Simulation summary

RbLiS (rubidium lithium sulfide) (P-6m2)
functional: AM05
calculated direct gap Eg,dir: 2.419 eV

ScSeF (C2/m), biaxial ε∥ = +1.5%, (001) plane
functional: GW (G0W0@r2SCAN)
calculated direct gap Eg,dir: 3.370 eV

Cu2CaGeTe4 (I-42m)
functional: GGA-PBEsol
atomic volume: 29.5 Å³ per atom

Sc3Zn2Al intermetallic (P-3m1)
functional: DFT-LDA
near-Fermi-level density of states (DOS, window half-width ≈ 0.2 eV): 0.803 states/eV per atom

CaHg3F8 (calcium mercury fluoride) (Pm-3m)
functional: GGA-PBEsol
bulk modulus: 98 GPa

SrAg2S2 (strontium silver sulfide) (P-3m1)
functional: GGA-PBEsol
atomic volume: 21.3 Å³ per atom

SrPb2SnO (P4/mmm), on the lattice of Ba2SrSnO
functional: vdW-DF-cx
calculated band-gap energy: 0.00 eV

Hf2AgIn (P4/mmm)
functional: PET-OMat-S (machine-learned potential)
atomic volume: 20.6 Å³ per atom

Ba2GeSe4 (Ama2), biaxial ε∥ = -2.4%, (001) plane
functional: BLYP
calculated band-gap energy: 2.00 eV

Mg3CuS3Se (Cm), constrained to the Mg3CdS3Se lattice
functional: PBEsol+DMFT
largest long-lived d-shell local moment in the paramagnetic state: 0.100 μB
instantaneous d-shell moment (maximum over sites): 0.523 μB
quasi-particle mass in units of the bare band mass: 1.075

KIF6 (potassium hexafluoroiodate(V)) (R-3)
functional: r2SCAN+D3(BJ)-ATM
softest optical mode frequency at q = 0 (negative if unstable): -98.91 cm^-1
mean electronic dielectric constant ε∞: 2.421
isotropically averaged refractive index n(λ → ∞): 1.556
birefringence (ne − no): 0.033

PdNi3Si2 (palladium nickel silicide) (P4mm)
functional: r²SCAN
calculated band-gap energy: 0.00 eV

MoNbO4 (molybdenum niobium oxide) (P-421m)
functional: GGA-PBEsol
bulk modulus: 265 GPa

V2MoRh (P4/mmm)
functional: r²SCAN
ΔHf: -0.26 eV per atom

YNbSe4 (C2/c)
functional: GGA-PBEsol
near-Fermi-level density of states (DOS, window half-width ≈ 0.4 eV): 0.178 states/eV per atom
isotropic shear modulus μ (Hill approximation): 27.17 GPa
Hill Young's modulus EH: 71.88 GPa
VRH Poisson's ratio: 0.323
longitudinal acoustic velocity (polycrystalline average): 4.241 km s⁻¹
shear sound speed (polycrystalline): 2.169 km s⁻¹

MnVCo6Si4 (manganese vanadium cobalt silicide) (C2/m), constrained to the MnVCo6Ga4 lattice
functional: BLYP
net magnetization: 0.82 μB per atom